Formula, System, Functional, Remark, Bond length d(Ta-H) [Å], Shortest Ta–N bond length [Å], Largest bond length d(Ta–N) [Å]
"bare θ-TaN(0001), ending in Ta", "surface Ta atom (bonded to H and 3 N; level with the adsorbate-free surface's top heavy atom; one of 2 alike) beside reacted SiMe3(NMe2) (split into C4H12NSi (on Ta), CH2 (on Ta) and H (on Ta)), coverage 1.12 per nm²", r2SCAN+rVV10, "the surface is metastable, as it has a lower form; other products may be lower", 1.99, 2.23, 2.24